DFT results

Formula & Space group & Functional & Result \\
\hline
MnNpO4(OH)2 & P-1 & r2SCAN+U & magnetization 0.43 T \\
Mn5In3O12 & P1 & r2SCAN+U & magnetization 1.10 T; P(EF) 100 % \\
Fe7 O20 P4 & P1̄, no. 2 & r2SCAN+U & magnetization 0.13 T \\
Au1 Mn1 Zn2 & I4/mmm, no. 139 & r2SCAN & magnetization 0.79 T; P(EF) -14 % \\
V5Ru6Zn & Cmmm & r2SCAN & magnetization 0.16 T; P(EF) 59 % \\
CaPtRhO6 & P-31c & r2SCAN & magnetization 0.30 T; P(EF) -99 % \\
Ga3 Ni12 Pt1 & P4/mmm, no. 123 & r2SCAN & magnetization 0.37 T; P(EF) -61 % \\
Bi1 Mo1 Ti1 & Cmcm, no. 63 & r2SCAN+rVV10 & magnetization 0.038 T; P(EF) 0.0 % \\
Ir1 Sc6 Te2 & P6̄2m, no. 189 & r2SCAN & magnetization 0.048 T; P(EF) 6 % \\
Cl8 Np1 Rb1 Tl2 & P2/m, no. 10 & r2SCAN+rVV10 & magnetization 0.063 T; P(EF) 84 % \\
Y6Al3S14 & P3 & r2SCAN & magnetization 0.023 T; P(EF) -78 % \\
LiEuGaF6 & P-31c & r2SCAN & magnetization 0.68 T \\